Computed values

r2SCAN+rVV10 predicts that the band of the Si-O stretch of OH bonded to Si (mixed with the bend of OH bonded to Si; motion of the slab's own bonds; 5 modes per cell) at the reacting site before the step O-H* + RuCp2 → O-Ru(C5H5)* + CpH on α-cristobalite SiO2(101) with 4.9 single silanols per nm² (1.6 nm² cell) has an average length of the stretching bonds of 1.630 Å, a longitudinal Cartesian force constant between the bonded atoms of 26.4 eV/Å² and an assigned motion's contribution to the vibrational band of 51 %. rev-vdW-DF2 gives the band of the symmetric Mo-N stretch of N bonded to two C and two Mo (mixed with the motion of the slab's own bonds; one mode per cell) at the reacting site before the step NMe2* → MeN=CH2* + H* (earlier: NMe2 is adsorbed alone) on bare Mo(110) surface (simulation cell of 1.1 nm²) an average length of the stretching bonds of 2.205 Å. rev-vdW-DF2 predicts that the band of the antisymmetric C-H stretch of CH3 bonded to N (2 modes per cell) at the reacting site before the step SiMe3* → SiMe2* + Me* (earlier: SiMe3(NMe2) dissociates at its bond to NMe2) on bare Ir(111) surface (simulation cell of 1.0 nm²) has an average length of the stretching bonds of 1.105 Å. PBEsol predicts that the band of the Ge-H stretch of GeH bonded to three Ge (one mode per cell) at the reacting site after the step SiH3CH3(g) → SiH2CH3* + H* (at the two atoms of one dimer (bare Ge and bare Ge)) on bare germanium (001) surface with a 2×1 reconstruction (simulation cell of 2.6 nm²) (remark: the product may have lower forms) has an average length of the stretching bonds of 1.554 Å. rev-vdW-DF2 predicts that the band of the O-H stretch of hydrogen-bonded OH bonded to two Hf (the 3rd highest in wavenumber of 3 such; one mode per cell) at the reacting site before the step O-H* + (O)2HfCl2* → (O)3HfCl* + HCl (earlier: HfCl4 binds at O-H and loses Cl as HCl, then the grafted group loses Cl as HCl to another O-H; one surface proton had also moved) on hydroxylated (001) surface of monoclinic HfO2 with 7.6 bridging OH groups per nm² (simulation cell of 1.1 nm²) has an average length of the stretching bonds of 1.015 Å. r2SCAN+rVV10 gives the band of the symmetric N-C stretch of CH2 bonded to C and N (mixed with the N-Si stretch of SiH2 bonded to N and O; rock of CH3 bonded to C; the lower in wavenumber of 2 such; one mode per cell) at the reacting site before the step O-SiH2(NEt2)* + H2O → O-SiH2(OH)* + HNEt2 (earlier: SiH2(NEt2)2 binds at O-H and loses NEt2 as HNEt2) on amorphous InGaZnO4 surface with 6.9 OH groups per nm² (simulation cell of 1.2 nm²) (remark: one small patch, and a learned potential made the glass) an average length of the stretching bonds of 1.472 Å, a longitudinal Cartesian force constant between the bonded atoms of 17.3 eV/Å² and an assigned motion's contribution to the vibrational band of 38 %. r2SCAN+rVV10 gives the band of the symmetric Si-C stretch of CH3 bonded to Si (one mode per cell) at the reacting site after the step O-H* + SiMe3(NMe2) → O-SiMe3* + HNMe2 on hydroxylated bixbyite Y2O3(111), with 3.1 bridging OH per nm² (1.9 nm² cell) (remark: the product may have lower forms) an average length of the stretching bonds of 1.880 Å and a longitudinal Cartesian force constant between the bonded atoms of 13.9 eV/Å². r2SCAN+rVV10 predicts that the band of the Hf-O stretch of O bonded to Hf and Si (mixed with the motion of the slab's own bonds; Si-O stretch of O bonded to Hf and Si; one mode per cell) at the reacting site before the step O-H* + O-HfCl3* → (O)2HfCl2* + HCl (earlier: HfCl4 binds at O-H and loses Cl as HCl) on Si(100)-(2×1):H,OH (one of each per dimer, OH at the same end of every dimer in a row) (simulation cell of 1.2 nm²) has an average length of the stretching bonds of 1.922 Å, a longitudinal Cartesian force constant between the bonded atoms of 20.8 eV/Å² and an assigned motion's contribution to the vibrational band of 45 %. rev-vdW-DF2 predicts that the band of the symmetric Si-N stretch of N bonded to Hf and two Si (one mode per cell) at the reacting site before the step N-H* + N-Hf(NH2)3* → (N)2Hf(NH2)2* + NH3 (earlier: HfCl4 binds at N-H and loses Cl as HCl, then NH3 replaces the grafted group's Cl with NH2, releasing HCl (three times)) on β-Si3N4(0001) with surface densities of 6.0 nm⁻² for NH2 and 6.0 nm⁻² for NH (simulation cell of 1.5 nm²) has an average length of the stretching bonds of 1.705 Å. rev-vdW-DF2 predicts that the band of the symmetric Rh-Si stretch of SiH bonded to three Rh (one mode per cell) at the reacting site after the step SiH2Cl* → SiH2* + Cl* (earlier: SiH2Cl2 dissociates at its bond to Cl) on bare Rh(111) surface (simulation cell of 1.0 nm²) (remark: the product may have lower forms) has an average length of the stretching bonds of 2.302 Å. r2SCAN+rVV10 gives the band of the antisymmetric B-H stretch of BH2 bonded to Si (one mode per cell) at the reacting site after the step BH3(g) → BH2* + H* (at the two atoms of one dimer (bare Si and bare Si)) on clean Si0.25Ge0.75(001)-2×1 (2.5 nm² cell) (remark: the product may have lower forms) an average length of the stretching bonds of 1.194 Å and a longitudinal Cartesian force constant between the bonded atoms of 22.1 eV/Å². r2SCAN+rVV10 gives the band of the S-H stretch of hydrogen-bonded SH2 bonded to Zn (the lower in wavenumber of 2 such; one mode per cell) at the reacting site before the step S-H* + HfCl4 → S-HfCl3* + HCl on ZB ZnS(110) at a coverage of 1 H2S per top-layer Zn (2/3 as H2S*, 1/3 as SH* + H*) (simulation cell of 1.2 nm²) an average length of the stretching bonds of 1.390 Å, a longitudinal Cartesian force constant between the bonded atoms of 16.7 eV/Å² and a H···S H-bond distance of 2.25 Å.